Computed values

YScInN3 (space group Imm2, orthorhombic) by DFT-PBE => K0 167 GPa
AlBNSb (space group R3m, rhombohedral), (11-20) facet, 10.2 Å film by DFT (LDA) => average DOS within approximately ±0.2 eV of the Fermi level 0.122 states/eV per atom
GeSiN2O (space group Cm) by GW (G₀W₀@PBE) => calculated energy band gap 5.72 eV
MnP-type PdSi by DFT-PBEsol => average DOS within approximately ±0.4 eV of the Fermi level 0.259 states/eV per atom
WMoS3Se (space group P3m1), Bi substituting for S (site 2 of 3), 3.7% Bi by DFT-HSE06 (remark: doubtful: the step to a band edge, which was taken from another method's bands, may not hold here) => calculated max. energy gap near EF 0.835 eV, calculated electronic gap between occupied and empty levels 0.404 eV
TiBrCl (space group P4/nmm, tetragonal), (100) facet, 6.9 Å film by DFT-PBE => CBM depth below vacuum 3.48 eV
AlIn4GaSe6, two-dimensional crystal by PBE+D3 (remark: doubtful) => CBM depth below vacuum 4.22 eV
Li3Al2 (space group R-3m, rhombohedral) by DFT (LDA) => calculated energy band gap 0.00 eV